formula, space group, system, measured, theory, remark, result
monoclinic InGa3P4 (indium gallium phosphide), "Pm, monoclinic", -, -, DFT-PBE, -, mass density 4.190 g/cc; ⟨d_NN⟩ 2.402 Å; cell parameter a 6.524 Å; length of lattice vector b 3.958 Å; unit-cell parameter c 6.873 Å; β angle of the conventional unit cell 90.00 degrees
rhombohedral MgMnAs2 (magnesium manganese arsenide), "R3m, rhombohedral", -, -, DFT-PBE, -, mass density 3.921 g/cc; ⟨d_NN⟩ 2.415 Å; cell parameter a 4.189 Å; unit-cell parameter c 19.15 Å; avg. NN distance at the Mn site (4 neighbors) 2.414 Å
trigonal In4Se3S, "P3m1, trigonal", -, -, PBE+D3(BJ), doubtful, mass density 5.298 g/cc; unit-cell parameter c 16.48 Å
orthorhombic Pb2SnTiO6 (lead tin titanium oxide), "Pmm2, orthorhombic", -, -, DFT-PBEsol, -, mass density 8.553 g/cc; ⟨d_NN⟩ 2.046 Å; cell parameter a 3.995 Å; length of lattice vector b 7.927 Å; unit-cell parameter c 4.150 Å; avg. NN distance at the Sn site (6 neighbors) 2.052 Å
Zr3W3Bi2, R32, -, -, DFT-PBE, -, mass density 12.81 g/cc; ⟨d_NN⟩ 2.797 Å; cell parameter a 7.605 Å; unit-cell parameter c 9.651 Å; avg. NN distance at the W site (14 neighbors) 3.158 Å
orthorhombic Ga4PAs3, "Amm2, orthorhombic", -, -, DFT-PBEsol, -, mass density 5.045 g/cc; ⟨d_NN⟩ 2.405 Å
rhombohedral BaB2ZrO6, "R-3, rhombohedral", -, -, DFT-PBEsol, -, mass density 4.428 g/cc; ⟨d_NN⟩ 1.587 Å; cell parameter a 5.170 Å; unit-cell parameter c 16.82 Å; avg. NN distance at the Zr site (6 neighbors) 2.074 Å
orthorhombic Sc3GaN4 (scandium gallium nitride), "Cmmm, orthorhombic", -, -, DFT-PBEsol, -, mass density 5.004 g/cc; ⟨d_NN⟩ 2.184 Å; cell parameter a 6.187 Å; length of lattice vector b 8.952 Å; unit-cell parameter c 3.123 Å; avg. NN distance at the Ga site (6 neighbors) 2.198 Å
cubic BaTiO3, "Pm-3m, cubic", biaxially strained by +2% in the (001) plane, "unstrained BaTiO3 (cubic, Pm-3m): density = 6.017 g/cm³ (above 393 K)", DFT-PBE, -, mass density 5.752 g/cc; ⟨d_NN⟩ 2.191 Å; minimum first-shell coordination distance d_min of Ba 2.861 Å; maximum first-shell bond length around barium 2.909 Å; out-of-plane strain ε_⊥ for the (001) orientation -1.372 %
monoclinic Si5GeP8, "Pm, monoclinic", -, -, DFT-PBEsol, -, mass density 2.756 g/cc; ⟨d_NN⟩ 2.237 Å; cell parameter a 9.467 Å; length of lattice vector b 3.557 Å; unit-cell parameter c 9.472 Å; β angle of the conventional unit cell 119.5 degrees
orthorhombic CdZnGe4O10, "Amm2, orthorhombic", -, -, DFT-r2SCAN, -, mass density 5.765 g/cc; ⟨d_NN⟩ 1.855 Å; cell parameter a 10.25 Å; length of lattice vector b 3.356 Å; unit-cell parameter c 10.53 Å; avg. NN distance at the Ge site (6 neighbors) 1.979 Å
tetragonal Sn2SiGeO8, "I-4, tetragonal", -, -, DFT-PBEsol, -, mass density 6.395 g/cc; ⟨d_NN⟩ 1.787 Å; cell parameter a 4.757 Å; unit-cell parameter c 10.70 Å; avg. NN distance at the Sn site (8 neighbors) 2.199 Å
cubic Pa3Sb4 (protactinium antimonide), "I-43d, cubic", [110] axis strained uniaxially by +0.5%, -, DFT-r2SCAN, -, mass density 10.23 g/cc; ⟨d_NN⟩ 3.121 Å; minimum first-shell coordination distance d_min of Sb 3.119 Å; maximum first-shell bond length around antimony 3.453 Å; mean ε_trans -0.147 %
CsCl-type LiAu, Pm-3m, -, -, DFT-PBEsol, -, mass density 11.52 g/cc
trigonal Hf2CrN3 (hafnium chromium nitride), "P-3m1, trigonal", -, -, DFT-PBE, -, mass density 11.58 g/cc; ⟨d_NN⟩ 2.195 Å; cell parameter a 3.153 Å; unit-cell parameter c 15.02 Å; avg. NN distance at the Cr site (6 neighbors) 2.141 Å
cubic Sn2MgIn intermetallic, "Fm-3m, cubic", -, -, DFT-PBE, -, mass density 5.964 g/cc; ⟨d_NN⟩ 3.241 Å; cell parameter a 7.485 Å; avg. NN distance at the Mg site (8 neighbors) 3.241 Å